First-principles data

LiAg7 [Fm-3m], Ni substituting for Ag (next to 12 Ag), 1 in 28 | DFT-LDA | substitution energy: 0.60 eV
PbSnSSe [P3m1], phosphorus substituting for selenium, 1/9 substitution | rev-vdW-DF2 | substitution energy: 1.20 eV
barium zirconate (BaZrO3) [I4/mcm], fluorine substituting for oxygen (site 1 of 2), 1/18 substitution | GGA-PBEsol | substitution energy: 0.60 eV
In2AlAs2Sb [P3m1], tellurium substituting for antimony, (0001) biaxial strain ε_∥ = -1.6% (ordered-cell indexing), 1 of 4 sublattice sites | MACE-MPA-0 (machine-learned potential) | substitution energy: -0.51 eV
ordered Sn0.25Si0.75O2 [Cmmm], arsenic substituting for oxygen (next to 3 Si), 1/32 substitution | SevenNet-0 (machine-learned potential) (remark: doubtful: it relaxed to a cell whose proportions differ from the given one's by over 8%) | substitution energy: 8.41 eV
Zr2N2S [C2/m], arsenic substituting for sulfur, +2.4% biaxial strain in the (11-20) plane, 1/7 doping | DFT-LDA (remark: doubtful: it includes the strain energy of another functional's geometry) | substitution energy: 2.88 eV
CsRbCl2 [P4/mmm], Ba substituting for Rb, under +2% of biaxial strain in the (001) plane, 1 in 8 | SevenNet-l3i5 (machine-learned potential) | substitution energy: -2.00 eV
ZrMo3Te8 [Pm], Fe substituting for Mo (site 2 of 3), 1 in 6 | MACE-MPA-0 (machine-learned potential) (remark: doubtful: it includes the strain energy of another functional's geometry) | substitution energy: 0.79 eV
YSc2AlN4 [P2/m], zirconium substituting for yttrium, 1/4 substitution | GGA-PBEsol | substitution energy: -1.13 eV
Ge3C [P3m1], silicon substituting for germanium (site 6 of 6), 1/24 substitution | r²SCAN (remark: doubtful: it includes the strain energy of another functional's geometry) | substitution energy: -0.18 eV
CuGaTe2 [R3m], Pd substituting for Cu, 1 in 7 | GGA-PBE (remark: doubtful: it includes the strain energy of another functional's geometry) | substitution energy: 0.11 eV
zinc-blende cadmium selenide [F-43m], aluminum substituting for cadmium, 1/16 substitution | GGA-PBEsol | substitution energy: 0.28 eV